DFT results

| Crystal | Space group | Case | Method | Remark | Fermi contact hyperfine coupling of ²⁰⁹Bi [MHz] | Anisotropic ²⁰⁹Bi hyperfine constant b (A∥ = a + 2b) [MHz] |
|---|---|---|---|---|---|---|
| diamond cubic silicon | Fd-3m | bismuth–vacancy pair (E center), charge +1, spin 1, about Cs symmetry, nucleus: Bi with 3 Si at 2.74 to 2.77 Å, part of the defect, 3.31 Å from the atom with the most spin | r²SCAN on HSE06 geometries | the ground state is unsure; the isotropic part lacks core polarization | 3110 | 26.7 |